Calculated properties

r2SCAN-D4//ωB97X-D3(BJ) gives the gas-phase proton-transfer reaction In(CH3)3 + HCOOH → In(HCOO)(CH3)2 + CH4 an enthalpy change of the reaction at 298 K of -172.2 kJ/mol. r2SCAN-D4//ωB97X-D3(BJ) predicts that the gas-phase proton-transfer reaction GeCl4 + HCOOH → GeCl3OCHO + HCl has an enthalpy change of the reaction at 298 K of 32.1 kJ/mol. ωB97M(2)//PBE0-D3(BJ) predicts that the gas-phase reaction AlH3(NEtMe2) → AlH(NEtMe2) + H2 (remark: not checked against measurements) has a reaction enthalpy ΔH_r at T = 298 K of 184.5 kJ/mol. CCSD(T)//PBE0-D3(BJ) predicts that the gas-phase reaction La(OtBu)3 → La(OH)(OtBu)2 + Me2C=CH2 (remark: not checked against measurements) has a reaction enthalpy ΔH_r at T = 298 K of 68.6 kJ/mol. r2SCAN-D4//ωB97X-D3(BJ) predicts that the gas-phase oxygen atom transfer (OAT) reaction of WOF4 with CO forming WF4 and CO2 (remark: the same calculation in ωB97M-V missed its lab check on transition metals' reaction enthalpies) has an enthalpy change of the reaction at 298 K of 157.6 kJ/mol. r2SCAN-D4//PBE0-D3(BJ) predicts that the gas-phase reaction Al(MeCp)(CH3)2 → Al(MeCp) + C2H6 (remark: not checked against measurements) has a reaction enthalpy Δ_rH at T = 298 K of 69.6 kJ/mol. ωB97M-V//PBE0-D3(BJ) predicts that the gas-phase reaction AlH(CH3)Cl → AlCl + CH4 (remark: not checked against measurements) has a reaction enthalpy Δ_rH at T = 298 K of 52.9 kJ/mol. PW6B95-D3(BJ)//ωB97X-D3(BJ) predicts that the gas-phase ligand exchange Ni(CH2CHCH2)Cp + AlI3 → NiCpI + Al(CH2CHCH2)I2 (remark: not checked against measurements) has an enthalpy change of the reaction at 298 K of 27.5 kJ/mol. ωB97M-V//PBE0-D3(BJ) gives the gas-phase reaction Zr(OMe)3(OiPr) → Zr(OH)(OMe)3 + propene (remark: not checked against measurements) a reaction enthalpy ΔH_r at T = 298 K of 66.9 kJ/mol, a Δ_rG (298 K, 1 bar) of 10 kJ/mol, a Δ_rG (500 K, 1 bar) of -31 kJ/mol and a Δ_rG (700 K, 1 bar) of -71 kJ/mol. ωB97M-V//PBE0-D3(BJ) predicts that the gas-phase reaction Mo(O)HBr2 → MoOBr + HBr (remark: not checked against measurements) has a reaction enthalpy ΔH_r at T = 298 K of 245.8 kJ/mol, a Δ_rG (298 K, 1 bar) of 202 kJ/mol, a Δ_rG (500 K, 1 bar) of 171 kJ/mol and a Δ_rG (700 K, 1 bar) of 141 kJ/mol. PW6B95-D3(BJ)//ωB97X-D3(BJ) gives the homogeneous gas reaction in which Al(CH3)3 and AlI3 swap ligands to yield Al(CH3)2I and Al(CH3)I2 (remark: not checked against measurements) an enthalpy change of the reaction at 298 K of -28.3 kJ/mol. CCSD(T)//PBE0-D3(BJ) gives the gas-phase reaction SiH3I → SiH2I + H (remark: not checked against measurements) a reaction enthalpy Δ_rH at T = 298 K of 375.5 kJ/mol. PBE0-D3(BJ) gives the gas-phase reaction Zn(OiPr)2 + NH3 → Zn(NH2)(OiPr) + iPrOH (remark: not checked against measurements) a reaction enthalpy ΔH_r at T = 298 K of 17.9 kJ/mol and a reaction entropy change at 298 K, 1 bar of 36 J/(mol K). PW6B95-D3(BJ)//ωB97X-D3(BJ) gives the gas-phase protolysis Pt(CH3)3Cp + HCOOH → Pt(HCOO)(CH3)2Cp + CH4 (remark: the same calculation in ωB97M-V missed its lab check on transition metals' reaction enthalpies) an enthalpy change of the reaction at 298 K of -33.1 kJ/mol. r2SCAN-D4//PBE0-D3(BJ) gives the gas-phase reaction CH3CH(CH3)CHC(CH3)CH3 → CH3CHCHC(CH3)CH3 + CH3 a reaction enthalpy Δ_rH at T = 298 K of 257.7 kJ/mol. ωB97M(2)//PBE0-D3(BJ) gives the gas-phase reaction Ti(NEtMe)4 + H2S → Ti(NEtMe)3(SH) + HNEtMe (remark: not checked against measurements) a reaction enthalpy ΔH_r at T = 298 K of -46.5 kJ/mol.